Calculated properties

1. Mo2SeTe3, sheet, uniaxial strain of +1% parallel to the shortest primitive vector: GGA-PBEsol (remark: doubtful) conduction band minimum below the vacuum level 4.03 eV
2. GST-124, sheet: GGA-PBEsol (remark: doubtful) conduction band minimum below the vacuum level 4.20 eV
3. indium(II) sulfide, sheet, uniaxial strain of +4.5% parallel to the shortest primitive vector: GGA-PBEsol conduction band minimum below the vacuum level 4.68 eV
4. In6Se5S, sheet: LDA conduction band minimum below the vacuum level 4.39 eV
5. tin(II) oxide, sheet: r²SCAN conduction band minimum below the vacuum level 2.35 eV
6. InGaS2, sheet, uniaxial strain ε_yy = +3%, y in-plane and ⊥ shortest lattice vector: PBE+D3(BJ) (remark: doubtful) conduction band minimum below the vacuum level 4.37 eV
7. HgSbSeS2, sheet, +0.8% equibiaxial in-plane strain: GGA-PBEsol conduction band minimum below the vacuum level 4.82 eV
8. boron nitride, sheet, +1.6% equibiaxial in-plane strain: GGA-PBE conduction band minimum below the vacuum level 1.32 eV
9. platinum(IV) selenide, sheet, uniaxial strain ε_yy = +1%, y in-plane and ⊥ shortest lattice vector: HSEsol conduction band minimum below the vacuum level 4.32 eV
10. ZrSSe, sheet, lattice parameters set to PtSSe values: WC (remark: doubtful) conduction band minimum below the vacuum level 5.21 eV
11. SnGeSeTe, sheet: rSCAN (remark: doubtful) conduction band minimum below the vacuum level 3.17 eV
12. InScSTe2, sheet, +2% equibiaxial in-plane strain: LAK (remark: doubtful) conduction band minimum below the vacuum level 4.66 eV
13. tin(II) selenide, sheet, lattice parameters set to GeSe values: GGA-PBEsol conduction band minimum below the vacuum level 3.21 eV
14. SnPtSe4, sheet, -1% equibiaxial in-plane strain: LDA conduction band minimum below the vacuum level 4.87 eV
15. MnPO3, sheet: HSE (remark: not the ground state) conduction band minimum below the vacuum level 3.77 eV
16. SnS, sheet: PBE+D3(BJ) conduction band minimum below the vacuum level 3.54 eV
17. Al2TeSe, sheet: HSE06@PBE (remark: doubtful) conduction band minimum below the vacuum level 3.38 eV
18. TeI, sheet, +1.5% biaxial strain in its plane: HSE06@PBE conduction band minimum below the vacuum level 4.36 eV
19. PdPtSe2S2, sheet, uniaxial strain of +2.25% parallel to the shortest primitive vector: GGA-PBEsol conduction band minimum below the vacuum level 4.27 eV
20. BiSbSeTe2, sheet: HSE06@PBE (remark: doubtful) conduction band minimum below the vacuum level 3.93 eV
21. InSbSeTe2, sheet: optB86b-vdW (remark: doubtful) conduction band minimum below the vacuum level 4.52 eV
22. In2Ga4Se3S3, sheet, +1.5% uniaxial strain along a shortest lattice vector: HSE06@PBE (remark: doubtful) conduction band minimum below the vacuum level 3.77 eV
23. MgPbO2, sheet, -3% equibiaxial in-plane strain: GGA-PBEsol (remark: doubtful) conduction band minimum below the vacuum level 1.28 eV
24. Pt4Se3S3Te2, sheet: GGA-PBE (remark: doubtful) conduction band minimum below the vacuum level 4.60 eV